Computed values

monoclinic CrSbS$_{4}$ (C2/m, No. 12) by r²SCAN+rVV10 => mean atomic volume 21 Å^3/atom
beta-TiAl$_{2}$O$_{5}$ (Cmcm, No. 63), Cl$_{O}$, 8f site at (0, 0.04, 0.62), most favorable growth conditions for the defect by r²SCAN with HSE06 band edges => defect formation energy E^f for a mid-gap Fermi level 1.35 eV
monoclinic calcium lanthanum silver telluride (CaLaAgTe$_{3}$) (P2$_{1}$/m, No. 11), Pm$_{Ca}$, growth conditions most conducive to defect formation by r²SCAN+rVV10 with HSE06 band edges => E$_{f}$(q = +1, E$_{F}$ = E$_{VBM}$) -0.69 eV, E$_{f}$(q = 0, E$_{F}$ = E$_{VBM}$) 0.54 eV
4H-SnSe$_{2}$ (P6$_{3}$mc, No. 186), (0001) facet, Se-terminated, with Sn beneath, from the bulk band edges by HSE06 hybrid DFT => electron affinity χ 5.3 eV [expt.: SnSe2 (P-3m1): electron affinity 5.18 eV (n-type)]